{"formula": "GaAlB₂N₄", "sg": "Amm2", "case": "(001) plane strained biaxially by +1.6%", "xc": "OFR2", "V/N [A^3/atom]": 8.5}
{"formula": "CrAlH6", "sg": "R-3", "xc": "GGA-PBEsol", "remark": "without LO-TO splitting", "highest-frequency Γ mode without LO–TO splitting [cm⁻¹]": 1884}
{"formula": "TbCu₂Al₃", "sg": "P6/mmm", "xc": "PET-OMat-S (machine-learned potential)", "enthalpy of formation [eV per atom]": -0.44}
{"formula": "Ca2La4Sn2ON", "sg": "I4/mmm", "xc": "HSE06", "B_0 [GPa]": 70}